At the r2SCAN, from the elastic constants level, MgAgAs-type TiPtGe shows a longitudinal elastic wave velocity of the polycrystalline aggregate of 5.08 km s⁻¹, a polycrystalline transverse sound velocity of 2.60 km s⁻¹ and a ΘD (elastic) of 331 K.